First-principles data

NaRh2P2 (I4/mmm), element: Rh by r2SCAN, with a core hole => mean Rh 3d5/2 binding energy with a core hole 308.10 eV, range of the Rh 3d5/2 binding energies over the sites 0.00 eV